| Formula | Symmetry | Case | Functional | Strain energy Es [meV atom⁻¹] | Mean biaxial stress (tension positive) [GPa] |
|---|---|---|---|---|---|
| Ti2CdI4 | C2/m | -0.8% biaxial strain in the (001) plane | r2SCAN | 0.739 | -0.294 |